First-principles data

| formula | symmetry | case | functional | remark | result |
|---|---|---|---|---|---|
| Zr2RuGe2(100) slab | P4/mbm | 16.1 Å thin film | DFT (r2SCAN) | - | workfunction 4.0 eV |
| Ta3Nb8(001) slab | C2/m | 12.4 Å thin film | r2SCAN+SOC | - | density of states within about 0.2 eV of the Fermi energy 1.250 states/eV per atom |
| Sr2Ag4GaSn3 | C222 | Ba substituting for Sr, 1 in 6 | r2SCAN+SOC | doubtful: it includes the strain energy of another functional's geometry | ΔE_sub -0.2 eV |
| TaW3S7Se | Pm | neutral W vacancy (next to 4 S and 2 Se), 24 atoms per supercell, pure elements as reference | PET-MAD-S 1.6 (machine-learned potential) | doubtful: it includes the strain energy of another functional's geometry | formation enthalpy 5.0 eV |
| IrCo6Pt | P-6m2 | neutral antisite Pt on the Co sublattice (site 1 of 2), 24 atoms per supercell, pure elements as reference | SevenNet-l3i5 (machine-learned potential) | - | formation enthalpy 0.1 eV |
| HfTaV2S8 | P2/m | atomically thin sheet, 2-layer stack | rev-vdW-DF2 | - | energy of cleavage 0.4 J m-2 |
| TaWGeSi3 | P4mm | neutral Si-on-Ge antisite, 24-atom cell, from the pure elements | DFT (PBEsol) | - | formation enthalpy -0.6 eV |
| Ba2SnTe3 | C2/c | (001) surface, 13.6 Å film | WC | - | VBM depth below vacuum 3.8 eV |
| LiVF6(010) slab | C2/m | 10.8 Å thin film | EV93 | - | VBM depth below vacuum 9.1 eV |
| BaLa2SnO6 | P2_1/c | - | hybrid DFT (HSE06) | - | calculated Eg (direct) 5.383 eV |
| Ti4Mn4VFe3Al4 | P-43m | - | DFT (r2SCAN) | doubtful | magnetic moment per atom 1.0 Bohr magnetons per atom |
| Hf3TaS2Se6 | P2/m | - | HSE06+D3(BJ) | - | cell volume per atom 22 Å3/atom |
| ordered Sr0.75Ca0.25HfO3 | Pm | Cl replacing O (site 2 of 8), 1 in every 24 substituted | DFT (r2SCAN) | - | a-axis lattice constant 5.735 Å; b-axis length 8.360 Å; c-axis lattice parameter 5.766 Å; mean distance between the dopant and its 2 nearest neighbours 2.475 Å; volumetric strain based on volume per atom 2.952 % |
| MoSi2-type Cr2Al | - | Zr replacing Cr, 1 in every 18 substituted | r2SCAN-L | - | density of states within about 0.4 eV of the Fermi energy 0.790 states/eV per atom |
| Au2BrI | P42cm | - | PET-OMat-S+D3(BJ) (machine-learned potential) | - | bulk elastic modulus 18 GPa |
| Mg2CuAlSe4 | I-42m | Fe substituting for Mg, 1 in 8 | hybrid DFT (HSE06) | - | calculated widest DOS gap near the Fermi level EF 2.631 eV; calculated gap between the highest occupied and lowest unoccupied levels 2.631 eV; net spin magnetic moment per cell 4 μB; maximum local spin moment 3.549 μB |
| beta1-Cu3Al | Fm-3m | - | hybrid DFT (HSE06) | - | density of states within about 0.4 eV of the Fermi energy 0.219 states/eV per atom |
| La3Cu | P4/mmm | (110) surface, 5.1 Å film | DFT (r2SCAN) | - | surface energy γ 0.7 J m-2 |
| SnTeS4 | - | Ta substituting for Sn in a sheet, 1 in 12 | r2SCAN+rVV10 | - | net spin magnetic moment per cell 1 μB; maximum local spin moment 0.300 μB |
| ordered Ba0.75Sr0.25Si2 | P-3m1 | - | DFT (PBEsol) | - | density of states within about 0.4 eV of the Fermi energy 0.312 states/eV per atom; Voigt–Reuss–Hill shear modulus 39.54 GPa; aggregate Young's modulus Y (VRH) 96.12 GPa; elastic stiffness constant C11 125.7 GPa; elastic stiffness constant C12 38.62 GPa; elastic stiffness constant C13 30.97 GPa |
| TaNiSi | R-3m | - | HSE12 | - | density of states within about 0.4 eV of the Fermi energy 0.333 states/eV per atom |
| Ba3CaAu | Pm-3m | neutral Ca vacancy, 35-atom cell | hybrid DFT (HSE06) | - | density of states within about 0.4 eV of the Fermi energy 0.962 states/eV per atom |
| BaAg2GeSe4 | I222 | Ga replacing Ge, 1 in every 4 substituted | MACE-MPA-0 (machine-learned potential) | - | ΔE_sub -0.7 eV |
| PbAl2ZrO6 | P-3m1 | - | DFT (PBEsol) | - | lowest Γ-point phonon frequency excluding acoustic modes (imaginary reported as negative) 51.24 1/cm |
| Mg3Rh2Cu | P4/mmm | - | DFT (PBEsol) | - | enthalpy of formation -0.3 eV/atom |
| MgZn7S4Se4 | P1 | neutral Se vacancy (site 2 of 4), 32-atom cell, from the pure elements | DFT (PBEsol) | - | formation enthalpy 3.2 eV |
| CaAgF4(101) slab | I4_1/a | 9.9 Å thin film | OFR2 | - | workfunction 6.7 eV |
| CaPdRuGe2 | I-4m2 | Pt replacing Pd, 1 in every 5 substituted | hybrid DFT (HSE06) | - | ΔE_sub -0.4 eV |
| PdCuSn2 | P-3m1 | neutral Sn-on-Pd antisite, 36-atom cell | r2SCAN+SOC | - | density of states within about 0.4 eV of the Fermi energy 0.324 states/eV per atom |
| Zr3GeO8 | I-42m | C substituting for O (4-fold site), 1 in 16 | hybrid DFT (HSE06) | - | a-axis lattice constant 5.038 Å; c-axis lattice parameter 10.48 Å; d_avg (doped site to nearest atom) 1.865 Å; volumetric strain based on volume per atom 1.733 % |
| Mn3Co5 | Pmm2 | - | MACE-MPA-0 (machine-learned potential) | - | enthalpy of formation 0.0 eV/atom |
| NaAgIn2Te4 | I-42m | Cd substituting for In, 1 in 8 | DFT (r2SCAN) | - | ΔE_sub 0.6 eV |